O vacancy near the interface of HfO₂/SiO₂ on Si(001), 0.1 Å deep in a-SiO₂ from interface 1 (top (001) surface of Si); TASK (remark: one site in one model; one charge is only metastable; the same calculation in HSE06 missed its lab check); 0/-1 trap level above the silicon valence band edge: 3.34 eV; 0/-2 trap level above the silicon valence band edge: 2.38 eV; -1/-2 trap level above the silicon valence band edge: 1.41 eV
regular Si-Si bond with added H and F near the interface of SiO2 on Si(001) (model 3), 1.6 angstroms inside the silicon from interface 1; HISS (remark: one site in one model; one charge is only metastable; the passivant doesn't stay bonded at the defect; the defect moves or rebonds away from this site; its depth differs with its charge; the same calculation in HSE06 missed its lab check); +2/+1 trap level above the silicon valence band edge: -0.63 eV
Si vacancy near the Si₂N₂O/Si(001) interface, 3.5 angstroms inside the silicon from interface 1; TASK (remark: one site in one model; one charge is only metastable; the same calculation in HSE06 missed its lab check); -2/-3 trap level above the silicon valence band edge: 1.38 eV
near-interface H interstitial in Al₂O₃/Si(001), 0.8 Å into the Si from interface 1, the upper (001) face of Si against Al2O3, bonded to 1 O at charge +1, bonded to 1 Si at charge -1; r2SCAN (remark: one site in one model; a metastable level in HSE06; its rebonding leaves an atom further out short of a bond; the same calculation in HSE06 missed its lab check); 0/-1 trap level above the silicon valence band edge: 0.57 eV
H_i near the interfaces of the ZrO₂/SiO₂/Si(001) stack, 1.3 Å into the amorphous SiO2 from interface 1, the upper (001) face of Si against SiO2, bonded to 1 O at charge +1, bonded to 1 Si at charge -1; r2SCAN (remark: one site in one model; its rebonding leaves an atom further out short of a bond; not converged with the cell's size; its depth differs with its charge; the same calculation in HSE06 missed its lab check); 0/-1 trap level above the silicon valence band edge: 0.41 eV
N-vacancy defect near the interface between Si₄O₅N₂ and Si(001), interface 1, depth 1.7 Å into a-Si₄O₅N₂, 3 silicon neighbors; TASK (remark: one site in one model; the carrier is trapped on other atoms nearby; its rebonding leaves an atom further out short of a bond; not converged with the cell's size; the same calculation in HSE06 missed its lab check); 0/-1 trap level above the silicon valence band edge: 0.52 eV